1. ordered Cd0.5Zn0.5Te (Pmc21, no. 26): Stillinger-Weber (force field) highest Γ-point phonon frequency of the simulation cell 264.9 cm-1
2. Pt2RuIrO8 (Immm, no. 71): DFT (PBEsol) (remark: doubtful) highest Γ-point phonon frequency of the simulation cell 740.4 cm-1
3. Cs2BrIF2 (I4mm, no. 107): PET-MAD-S 1.6 (machine-learned potential) highest Γ-point phonon frequency of the simulation cell 270.3 cm-1
4. Hg4SSeTe2 (P-42m, no. 111): r2SCAN meta-GGA highest Γ-point phonon frequency of the simulation cell 219.6 cm-1
5. LaLi2KAs2 (C2/m, no. 12): DFT (PBEsol) highest Γ-point phonon frequency of the simulation cell 387.2 cm-1
6. ordered MgTe0.75Se0.25 (Pmm2, no. 25): DFT (PBEsol) highest Γ-point phonon frequency of the simulation cell 289.4 cm-1
7. ZnBe3Se4 (P-43m, no. 215): DFT (PBEsol) highest Γ-point phonon frequency of the simulation cell 556.6 cm-1, mixing energy relative to ZnSe and BeSe in the F-43m structure 21.91 meV/atom
8. FeTaO4 (I-4m2), -2.4% biaxial strain in the (001) plane: PET-OMat-S (machine-learned potential) highest Γ-point phonon frequency of the simulation cell 946.8 cm-1, strain energy E_s 12.72 meV/atom, avg. in-plane stress (+ = tension) -6.612 GPa
9. CaBiSbTiO6 (R3, no. 146): DFT (PBEsol) highest Γ-point phonon frequency of the simulation cell 641.1 cm-1
10. HgPO2I (P21/m, no. 11): r²SCAN+D3(BJ) highest Γ-point phonon frequency of the simulation cell 899.3 cm-1
11. ordered Mo0.5W0.5F5 (P-1, no. 2): r²SCAN+rVV10 highest Γ-point phonon frequency of the simulation cell 733.7 cm-1, largest local spin magnetic moment μ_spin 0.845 Bohr magnetons, mixing energy relative to MoF5 and WF5 in the C2/c structure -38.81 meV/atom
12. Fe2CoGe (P4/mmm): r2SCAN meta-GGA (remark: doubtful) highest Γ-point phonon frequency of the simulation cell 291.1 cm-1
13. PdKRbBr2Cl2 (P2/m, no. 10): HSE06 hybrid DFT highest Γ-point phonon frequency of the simulation cell 322.2 cm-1, mixing energy relative to RbKPdBr4 and RbKPdCl4 in the Pmmm structure 0.806 meV/atom
14. YIn2AlN4 (Pmm2): HSE06 hybrid DFT highest Γ-point phonon frequency of the simulation cell 696.8 cm-1
15. KRb2YI6 (R-3): HSE06 hybrid DFT highest Γ-point phonon frequency of the simulation cell 155.9 cm-1, mixing energy relative to Rb3YI6 and K3YI6 in the R-3 structure -2.769 meV/atom
16. PdKRbCl4 (Pmmm, no. 47): r2SCAN meta-GGA highest Γ-point phonon frequency of the simulation cell 321.1 cm-1
17. KHBrI (P1, no. 1): r2SCAN meta-GGA highest Γ-point phonon frequency of the simulation cell 1744 cm-1
18. Al2Cs2SeS3 (Pm, no. 6): r2SCAN meta-GGA highest Γ-point phonon frequency of the simulation cell 513.4 cm-1, mixing energy relative to CsAlS2 and CsAlSe2 in the Ama2 structure -4.087 meV/atom
19. Al2ZrO5 (Cmcm): r²SCAN+D3(BJ) highest Γ-point phonon frequency of the simulation cell 865.5 cm-1
20. Cd8S2Te5Se (P1): HSE06 hybrid DFT highest Γ-point phonon frequency of the simulation cell 258.8 cm-1, mixing energy relative to Cd4SSe3 and Cd4STe3 in the Pmn21 structure 3.251 meV/atom
21. CdCa2O3 (Immm, no. 71): MACE-MPA-0 (machine-learned potential) highest Γ-point phonon frequency of the simulation cell 696.5 cm-1
22. CdZn2O3 (Cmc21, no. 36): SevenNet-0+D3(BJ) (machine-learned potential) highest Γ-point phonon frequency of the simulation cell 517.0 cm-1, mixing energy relative to ZnO and CdO in the P63mc structure -2.445 meV/atom
23. hexagonal gallium phosphide: r2SCAN meta-GGA highest Γ-point phonon frequency of the simulation cell 386.2 cm-1
24. SnAu2Sr2 (C2/m, no. 12): SevenNet-l3i5 (machine-learned potential) highest Γ-point phonon frequency of the simulation cell 107.6 cm-1